With r2SCAN+rVV10, we obtain for trigonal CaZn2Sb2 (calcium zinc antimonide) (space group P-3m1, no. 164) (calculated at 300 K) a cutoff frequency for 50% of the phonon heat transport of 40 cm^-1 and a cutoff frequency for 90% of the phonon heat transport of 89 cm^-1.
With r2SCAN, we obtain for rhombohedral LiCa3OsO6 (lithium calcium osmium oxide) (space group R-3c, no. 167) (calculated at 300 K) a cutoff frequency for 50% of the phonon heat transport of 61 cm^-1 and a cutoff frequency for 90% of the phonon heat transport of 198 cm^-1.
Calculations on monoclinic Ca2BiInO6 (calcium bismuth indium oxide) (space group P2_1/c, no. 14) (calculated at 300 K) with r2SCAN yield a cutoff frequency for 50% of the phonon heat transport of 52 cm^-1 and a cutoff frequency for 90% of the phonon heat transport of 250 cm^-1.
With r2SCAN+rVV10, we obtain for tetragonal ordered CaTe0.2Se0.8 (space group I4/m, no. 87) (calculated at 600 K) a cutoff frequency for 50% of the phonon heat transport of 56 cm^-1 and a cutoff frequency for 90% of the phonon heat transport of 118 cm^-1.
Calculations on monoclinic GdY15O24 (gadolinium yttrium oxide) (space group C2, no. 5) (calculated at 600 K) with r2SCAN yield a cutoff frequency for 50% of the phonon heat transport of 59 cm^-1 and a cutoff frequency for 90% of the phonon heat transport of 130 cm^-1.
With r2SCAN, we obtain for monoclinic BaSrRhO3 (barium strontium rhodium oxide) (space group C2/m, no. 12) (calculated at 600 K) a cutoff frequency for 50% of the phonon heat transport of 57 cm^-1 and a cutoff frequency for 90% of the phonon heat transport of 206 cm^-1.
Calculations on rhombohedral ordered Sr0.5Ca0.5Se (space group R-3m, no. 166) (calculated at 600 K) with r2SCAN+rVV10 yield a cutoff frequency for 50% of the phonon heat transport of 75 cm^-1 and a cutoff frequency for 90% of the phonon heat transport of 129 cm^-1.
With r2SCAN, we obtain for tetragonal lanthanum oxyfluoride (calculated at 300 K) a cutoff frequency for 50% of the phonon heat transport of 75 cm^-1 and a cutoff frequency for 90% of the phonon heat transport of 299 cm^-1.